Computed values

Ru(0001) fully covered with fcc-site H, C atom (in C12H33HfN4, which has no bond to the surface; bonded to 3 H and N; C-N 1.46 Å) of reacted Hf(NEtMe)4 (turned into C12H33HfN4 (with H from the slab, with no bond to the surface)), coverage 0.63 per nm² | RPBE ΔSCF on r2SCAN+rVV10 geometries (remark: not checked against measurements; other products may be lower; the hole is probably overscreened in this small cell) | core-level C 1s binding-energy shift (relative to C bonded to 3 H and N in gaseous Hf(NEtMe)4, a mean over 4 such atoms, after adding the adsorbate-free surface's work function): 0.04 eV
bare monoclinic HfO2(001), C atom (bonded to 3 H and C; 1.9 Å above the adsorbate-free surface's top heavy atom) of intact adsorbed AlEt3, coverage 0.95 per nm² | HSE06 ΔSCF on r2SCAN+rVV10 geometries (remark: not checked against measurements; the surface is metastable, as it has a lower form; at best metastable, as a reacted form is lower) | core-level C 1s binding-energy shift (relative to C bonded to 3 H and C in gaseous AlEt3): 0.00 eV
chlorinated α-phase Al2O3(0001) bearing 5.1 terminal chlorine (Cl) and 5.1 bridging OH groups per nm², C atom (in C9H21O3Ti; bonded to 3 H and C; one of 6 alike) of the adsorbed product of the step O-H* + Ti(OiPr)4 → O-Ti(OiPr)3* + iPrOH, coverage 0.73 per nm² | HSE06 ΔSCF on r2SCAN+rVV10 geometries (remark: not checked against measurements; the product may have lower forms) | core-level C 1s binding-energy shift (relative to C bonded to 3 H and C in gaseous Ti(OiPr)4): 1.05 eV
nitrided SiO2 on the polar faces of 4H-SiC, C atom (bonded to 1 H at 1.09 Å and 3 Si at 1.84 to 1.95 Å; bonded to the added H; 0.8 Å into the 4H-SiC from the interface at the C face (000-1) of 4H-SiC) at interstitial H (charge -1; 0.2 Å into the amorphous SiO2 from the interface at the C face (000-1) of 4H-SiC) in a stack | HSE06 ΔSCF (remark: atoms' shifts narrowly missed their lab check; one small model of the interface; atoms move off their sites) | core-level C 1s binding-energy shift (relative to the mean line inside the 4H-SiC without the defect): -0.20 eV
silylated SiO2 (α-cristobalite, (101) face) with 2.4 –OSi(CH₃)₃ and 2.4 residual OH per nm², C atom (in a molecule with no bond to the surface; bonded to 3 H and C; one of 2 alike) of intact adsorbed iPrOH, coverage 0.61 per nm² | HSE06 ΔSCF on r2SCAN+rVV10 geometries (remark: not checked against measurements; one of several forms of this termination) | core-level C 1s binding-energy shift (relative to C bonded to 3 H and C in gaseous iPrOH, a mean over 2 such atoms): -0.95 eV
a-Si3N4 with 4.3 NH2/nm² and 4.3 NH/nm², C atom (in a molecule with no bond to the surface; bonded to 2 O and C) of intact adsorbed acetic acid, coverage 0.86 per nm² | HSE06 ΔSCF on r2SCAN+rVV10 geometries (remark: not checked against measurements; one small patch, and a learned potential made the glass; the surface is metastable, as it has a lower form; less sure, as electrons probably drifted into a level that the hole pulls down) | core-level C 1s binding-energy shift (relative to C bonded to 2 O and C in gaseous AcOH): -2.28 eV
hydroxylated rutile SnO2(110) with terminal OH groups at 4.7 per nm² and bridging OH groups at 4.7 per nm², C atom (in C2H8NOSn; bonded to 3 H and N; one of 2 alike) of the adsorbed product of the step (O)2Sn(NMe2)2* + H2O → (O)2Sn(NMe2)(OH)* + HNMe2 (earlier: Sn(NMe2)4 binds at O-H and loses NMe2 as HNMe2, then the grafted group loses NMe2 as HNMe2 to another O-H), coverage 0.78 per nm² | HSE06 ΔSCF on r2SCAN+rVV10 geometries (remark: not checked against measurements; one NMe2 had taken a further hydrogen beforehand, which the equation doesn't show; the product may have lower forms) | core-level C 1s binding-energy shift (relative to C bonded to 3 H and N in gaseous Sn(NMe2)4): 0.39 eV
bare (111)-oriented copper surface, C atom (bonded to 3 H and O; one of 3 alike) of intact adsorbed SiPh(OMe)3, coverage 0.67 per nm² | RPBE ΔSCF on r2SCAN+rVV10 geometries (remark: not checked against measurements) | core-level C 1s binding-energy shift (relative to C bonded to 3 H and O in gaseous SiPh(OMe)3, after adding the adsorbate-free surface's work function): -0.82 eV
fully NH-covered TiN(111), with NH on the N sites that continue the bulk lattice, C atom (in C4H12NSi; bonded to 2 H, N and C; one of 2 alike) of the adsorbed product of the step N-H* + SiH2(NEt2)2 → N-SiH2(NEt2)* + HNEt2, coverage 1.08 per nm² | r2SCAN ΔSCF on r2SCAN+rVV10 geometries (remark: not checked against measurements; an idealized termination; the product may have lower forms; the hole is probably overscreened in this small cell) | core-level C 1s binding-energy shift (relative to C bonded to 2 H, N and C in gaseous SiH2(NEt2)2, after adding the adsorbate-free surface's work function): -1.57 eV | final-state (screening) part of the C 1s shift (relative to C bonded to 2 H, N and C in gaseous SiH2(NEt2)2, after adding the adsorbate-free surface's work function): -1.24 eV
diamond-cubic Ge in Fd-3m, substitutional Bi adjacent to substitutional C, at the measured lattice, charge +1, atom: C with 3 Ge at 2.08 Å and 1 Bi at 2.39 Å, part of the defect | r2SCAN ΔSCF (remark: such values missed their lab check; one k-point can split like atoms by about 0.3 eV; less sure, as charge may have moved towards the hole) | core-level C 1s binding-energy shift (relative to C on Ge's site at charge 0): 0.19 eV | final-state (screening) part of the C 1s shift (relative to C on Ge's site at charge 0): -0.12 eV
pristine monoclinic ZrO2(-111), C atom (bonded to 3 H and C) of intact adsorbed EtCOOH, coverage 0.75 per nm² | HSE06 ΔSCF on r2SCAN+rVV10 geometries (remark: not checked against measurements; at best metastable, as a reacted form is lower; a bond of the surface opens) | core-level C 1s binding-energy shift (relative to C bonded to 3 H and C in gaseous EtCOOH): -1.20 eV
bare (110)-oriented tungsten surface, C atom (in C2H6N; bonded to 3 H and N; one of 2 alike) of the adsorbed product of the step Ta(NMe2)5 → Ta(NMe2)4* + NMe2*, coverage 0.88 per nm² | RPBE ΔSCF on r2SCAN+rVV10 geometries (remark: not checked against measurements; the product may have lower forms) | core-level C 1s binding-energy shift (relative to C bonded to 3 H and N in gaseous Ta(NMe2)5, after adding the adsorbate-free surface's work function): -0.38 eV
Cl-terminated Si(100)-(2×1) (one Cl per dimer atom), C atom (in C6H18AlN3; bonded to 3 H and N; C-N 1.49 Å; one of 2 alike) of reacted Al(NMe2)3 (turned into C6H18AlClN3 (with Cl from the slab, on Si)), coverage 0.85 per nm² | r2SCAN ΔSCF on r2SCAN+rVV10 geometries (remark: not checked against measurements; other products may be lower) | core-level C 1s binding-energy shift (relative to C bonded to 3 H and N in gaseous Al(NMe2)3): -0.54 eV | initial-state part of the C 1s shift (relative to C bonded to 3 H and N in gaseous Al(NMe2)3): 1.34 eV | final-state (screening) part of the C 1s shift (relative to C bonded to 3 H and N in gaseous Al(NMe2)3): -1.88 eV
bare Mo(110), C atom (bonded to H, O and 2 C; one of 4 alike) of intact adsorbed Ti(OiPr)4, coverage 0.65 per nm² | PBEsol ΔSCF on r2SCAN+rVV10 geometries (remark: not checked against measurements) | core-level C 1s binding-energy shift (relative to C bonded to H, O and 2 C in gaseous Ti(OiPr)4, after adding the adsorbate-free surface's work function): -0.38 eV
clean, distorted cubic TaN(100) surface, C atom (bonded to 2 H, C and Al, and to Ta of the surface; one of 2 alike) of intact adsorbed AlEt3, coverage 0.65 per nm² | r2SCAN ΔSCF on r2SCAN+rVV10 geometries (remark: not checked against measurements; the thin slab distorts; the surface is metastable, as it has a lower form; the slab is probably too thin, so it may be 0.4 eV off) | core-level C 1s binding-energy shift (relative to C bonded to 2 H, C and Al in gaseous AlEt3, after adding the adsorbate-free surface's work function): -1.35 eV | initial-state part of the C 1s shift (relative to C bonded to 2 H, C and Al in gaseous AlEt3, after adding the adsorbate-free surface's work function): 0.86 eV | final-state (screening) part of the C 1s shift (relative to C bonded to 2 H, C and Al in gaseous AlEt3, after adding the adsorbate-free surface's work function): -2.21 eV
bare w-ZnO(10-10), C atom (in C2H6N; bonded to 3 H and N; C-N 1.42 Å) of the adsorbed product of the step Hf(NMe2)4 → Hf(NMe2)3* + NMe2*, coverage 0.75 per nm² | r2SCAN ΔSCF on r2SCAN+rVV10 geometries (remark: not checked against measurements; the product may have lower forms) | core-level C 1s binding-energy shift (relative to C bonded to 3 H and N in gaseous Hf(NMe2)4, a mean over 8 such atoms): -0.58 eV | initial-state part of the C 1s shift (relative to C bonded to 3 H and N in gaseous Hf(NMe2)4, a mean over 8 such atoms): 0.82 eV | final-state (screening) part of the C 1s shift (relative to C bonded to 3 H and N in gaseous Hf(NMe2)4, a mean over 8 such atoms): -1.40 eV